We ran DFT-r2SCAN on Ni<sub>2</sub>LaSi<sub>2</sub>N (space group I4/mmm, tetragonal) and found that its interband ε2 (0.5 eV) is 25, its interband ε2 (0.75 eV) is 29, its interband ε2 (1 eV) is 31, its interband ε2 (1.25 eV) is 13, its interband ε2 (1.5 eV) is 9.2 and its interband ε2 (2 eV) is 7.5.
We ran DFT-r2SCAN on Pt<sub>2</sub>Co (space group Cm, monoclinic) and found that its mean Bader basin volume (Co) is 10.4 Å³ and its mean Bader basin volume (Pt) is 16.1 Å³.
When C<sub>20</sub>H<sub>20</sub>AgF<sub>6</sub>N<sub>4</sub>Sb (space group I-4, tetragonal) is calculated with r2SCAN+rVV10, the nearest neighbours (C–H) is 1.08 Å, the nearest neighbours (C–N) is 1.34 Å, the nearest neighbours (Sb–F) is 1.89 Å and the nearest neighbours (Ag–N) is 2.30 Å.
We ran DFT-r2SCAN on ZnAuPtMg (space group I-4m2, tetragonal) and found that its interband ε2 (3 eV) is 9.9 and its interband ε2 (5 eV) is 5.1.